Computed values

AM05 run on PdSr3Ba (Pm-3m, No. 221) (remark: doubtful) finished: average DOS within approximately ±0.2 eV of the Fermi level = 0.524 states/eV per atom
PBEsol run on RuPt2 (P-3m1) finished: lattice parameter a = 2.735 Å, c-axis length = 6.697 Å, density ρ = 18.80 g/cm^3, mean nearest-neighbour distance = 2.686 Å
PET-MAD-S 1.6+D3(BJ) (machine-learned potential) run on Bi2STeCl2 (P3m1, No. 156), uniaxially strained by +1% along [0001] (remark: without LO-TO splitting) finished: highest optical phonon frequency at Γ = 254 cm^-1
PBEsol run on Co4WTa (Cmmm, No. 65) finished: formation energy = 0.00 eV/atom
LDA run on Mg6S2Te3Se (Cm, No. 8) finished: electron band mass = 0.19 m_e
PBE0 run on K3H2F (P-3m1) finished: theoretical Eg = 5.39 eV
PBEsol run on In4N3P (P3m1, No. 156) finished: formation energy = 0.07 eV/atom
PBEsol run on NaLiS (F-43m) finished: K0 = 34 GPa
PET-OMAD-S (machine-learned potential) run on MnP-type WP, ε_biax = +1.5% in the (001) plane (remark: without LO-TO splitting) finished: highest optical phonon frequency at Γ = 429 cm^-1
r2SCAN+SOC run on Zn3Si2GeP6 (C2, No. 5) finished: harmonic average of the effective mass of holes over crystal directions = 0.273 m_e, enthalpy of mixing ΔH_mix from the P-4m2 end members ZnGeP2 and ZnSiP2 = -0.536 meV/atom
RS-DDH run on ordered Ag2AuTa0.5Nb0.5S4 (P-4m2, No. 115), (001) biaxial strain, ε∥ = -3%, ε⊥ = 0 finished: theoretical smallest valence-to-conduction band gap at the same k-point = 2.918 eV
r2SCAN run on Ti4Bi2Sb5As (Amm2), +2.4% biaxial strain in the (010) plane finished: average DOS within approximately ±0.4 eV of the Fermi level = 0.416 states/eV per atom, E_strain = 13.61 meV/atom, mean in-plane stress σ∥ (positive = tensile) = 3.962 GPa
r2SCAN run on TiHfN2O (I4mm, No. 107), ε_biax = -0.8% in the (110) plane finished: static relative permittivity = 22.0
WC run on ordered In0.25Ga0.25Al0.5N (R-3m, No. 166), ε_biax = -1% in the (0001) plane finished: theoretical smallest valence-to-conduction band gap at the same k-point = 2.600 eV
PBEsol run on Mg3SrGe2 (Pn-3m, No. 224) finished: K0 = 41 GPa
r2SCAN+SOC run on ordered Al1.5Ga0.5Se3 (Cm, No. 8) finished: formation energy = -0.92 eV/atom